Simulation summary

- cubic BaS(100)/trigonal Te(10-10): r2SCAN+rVV10 work of separation 0.412 J m⁻², shortest film–substrate distance 2.91 Å, interfacial dipole -1.07 eV
- R-3m YOF(0001) on R-3m KLuS2(0001): r2SCAN+rVV10 work of separation 0.275 J m⁻², shortest film–substrate distance 2.93 Å, interfacial dipole 0.640 eV
- hexagonal TaSi2(10-10)/monoclinic Cu2SiSe3(010): r2SCAN+rVV10 (remark: this method failed a lab check: work of separation) work of separation 1.76 J m⁻²
- P-6m2 GaSe(0001) on Pnma GeS(100): r2SCAN+rVV10 work of separation 0.286 J m⁻², shortest film–substrate distance 3.43 Å, interfacial dipole -0.102 eV
- I41/a ZrGeO4(001) on P63mc AlN(10-10): r2SCAN+rVV10 work of separation 1.52 J m⁻², shortest film–substrate distance 1.76 Å, interfacial dipole 0.127 eV
- cubic GeTe(100)/tetragonal Cu2HgSiTe4(001): r2SCAN+rVV10 work of separation 0.507 J m⁻², shortest film–substrate distance 2.53 Å, interfacial dipole -0.0544 eV
- R-3m B6P(10-11) on P42/mnm MgH2(100): r2SCAN+rVV10 work of separation 3.73 J m⁻², shortest film–substrate distance 1.20 Å, interfacial dipole 2.00 eV
- rhombohedral PdCoO2(0001)/cubic SrHg(111): r2SCAN+rVV10 work of separation 3.55 J m⁻², shortest film–substrate distance 2.31 Å, work function difference (PdCoO2 minus SrHg) 5.35 eV
- bilayer TaMn2Te3: r2SCAN+rVV10 (remark: this method failed a lab check: work of separation) work of separation 0.335 J m⁻²
- orthorhombic RuB2(001)/orthorhombic PtSi(011), fit 2: r2SCAN+rVV10 work of separation 2.86 J m⁻², shortest film–substrate distance 2.08 Å, work function difference (RuB2 minus PtSi) -1.51 eV
- cubic GaSb(110)/cubic Si(110), fit 2: r2SCAN+rVV10 work of separation 1.67 J m⁻², shortest film–substrate distance 2.37 Å, interfacial dipole -0.575 eV
- tetragonal Cu2CdSnS4(001)/cubic LiBr(100): r2SCAN+rVV10 work of separation 0.422 J m⁻², shortest film–substrate distance 2.71 Å, interfacial dipole 0.279 eV
- B1 CdO(100)/orthorhombic InI(111), fit 2: r2SCAN+rVV10 work of separation 0.597 J m⁻², shortest film–substrate distance 2.33 Å, interfacial dipole -0.686 eV
- Pnnm FeAs2(010) on P63mc CdS(10-10): r2SCAN+rVV10 work of separation 0.685 J m⁻², shortest film–substrate distance 2.38 Å, interfacial dipole 0.108 eV
- cubic Nb3Sn(111)/cubic Ca(111): r2SCAN+rVV10 work of separation 1.98 J m⁻², shortest film–substrate distance 3.00 Å, work function difference (Nb3Sn minus Ca) 1.08 eV
- orthorhombic Sb2Se3(100)/cubic GeTe(100): r2SCAN+rVV10 work of separation 0.272 J m⁻², shortest film–substrate distance 2.98 Å, interfacial dipole -0.0834 eV
- monoclinic HfZrO4(10-2) [ferroelectric hafnia (210)]/monoclinic YTaO4(001): r2SCAN+rVV10 work of separation 1.87 J m⁻², shortest film–substrate distance 2.11 Å, interfacial dipole 0.137 eV
- Cu(111)/C-terminated ζ-Fe2N-structured W2C(110) interface: r2SCAN+rVV10 work of separation 2.86 J m⁻², metal–substrate work of adhesion Wa (not exceeding 2σ_metal) 2.86 J m⁻², contact angle (CA) 57.3 °, metal–substrate distance 1.71 Å
- hexagonal Nb3Se4(10-10)/rhombohedral As(0001): r2SCAN+rVV10 work of separation 0.922 J m⁻², shortest film–substrate distance 2.62 Å, work function difference (Nb3Se4 minus As) -0.843 eV
- bixbyite Tm2O3(110)/cubic BeSe(110): r2SCAN+rVV10 work of separation 1.92 J m⁻², shortest film–substrate distance 1.54 Å, interfacial dipole -3.15 eV
- full-Heusler Co2FeAl(110)/hexagonal Co(10-11): r2SCAN+rVV10 work of separation 5.52 J m⁻², shortest film–substrate distance 2.40 Å, work function difference (Co2FeAl minus Co) 0.0933 eV
- monoclinic YTaO4(001)/orthorhombic perovskite NaMgF3(001), fit 3: r2SCAN+rVV10 work of separation 1.37 J m⁻², shortest film–substrate distance 1.99 Å, interfacial dipole 0.709 eV
- face-centered cubic Au(111)/monoclinic MgGeO3(110): r2SCAN+rVV10 (remark: this method failed a lab check: work of separation) work of separation 0.639 J m⁻²
- γ-Mg2GeO4(111)/trigonal Mg3Nb6O11(0001): r2SCAN+rVV10 work of separation 3.26 J m⁻², shortest film–substrate distance 1.92 Å, interfacial dipole -0.190 eV